First-principles data

compound & symmetry & case & method & result \\
\hline
RhTeS$_2$ & C2/m, no. 12 & +0.8% isotropic strain within the (001) plane & r2SCAN & longest distance from Rh to its first shell of neighbours 2.385 Å; strain normal to the (001) plane -0.362 % \\
WRh & Pmma, no. 51 & - & r2SCAN & longest distance from Rh to its first shell of neighbours 2.779 Å \\